| crystal | symmetry | theory | bulk modulus [GPa] |
|---|---|---|---|
| ordered AlSb0.25As0.75 | P-43m, #215 | DFT-LDA | 69 |